Simulation summary

InAl(BO3)2 (R-3) by harmonic phonons in HSE06 (as a correction to r2SCAN's) → mean phonon frequency by HSE06 574 cm⁻¹, zero-point energy by HSE06 106.8 meV per atom, lowest phonon among the waves that double the cell (negative if imaginary) by HSE06 123 cm⁻¹, highest phonon by HSE06 1439 cm⁻¹